Computed values

Formula	System	Method	Remark	Result
amorphous In-Ga-Zn-O (In:Ga:Zn = 1:3:2)	O atom (bonded to 1 In and 2 Ga; 3.45 Å from the defect) at an O vacancy (charge 0; the missing O was bonded to 1 In, 1 Ga and 1 Zn; nearest metals Ga at 1.4 Å, Zn at 1.6 Å, In at 2.4 Å, Ga at 3.1 Å and In at 3.4 Å)	r2SCAN	not checked against measurements; a learned potential made the glass; with the core hole its sign may differ	O 1s binding energy shift without final-state effects, relative to the O average in the defect-free film -0.63 eV; initial-state O 1s core-level binding energy shift relative to the same atom in the defect-free structure -0.02 eV
α-aluminium oxide	carbon–hydrogen complex (C_O–H_i), charge -1, C1 symmetry, local vibrational mode: the highest of 4, mainly a stretch of C-H	r2SCAN	-	mode kinetic energy fraction on the defect H 0.93; mode kinetic energy fraction on the defect C 0.07; angle of the mode eigenvector to the crystallographic c axis at the defect's hydrogen atom 47 °